Computed values

Compound, Space group, Method, Computed bandgap [eV]
Al₂CO, "R3̄m, #166", HSE06 with spin-orbit coupling, 1.76
Cs₃CdTe₃, "C2/m, #12", r2SCAN+rVV10, 1.20